* Sr<sub>3</sub>Bi<sub>2</sub>Te<sub>2</sub>S<sub>4</sub> [R-3m]: r²SCAN+rVV10 rigidity modulus 23.3 GPa, Young's modulus E 58.1 GPa, Poisson's coefficient ν 0.24, density 5.45 g/cm³, bulk modulus −V(∂P/∂V) 36.4 GPa, Ranganathan–Ostoja-Starzewski anisotropy index 0.94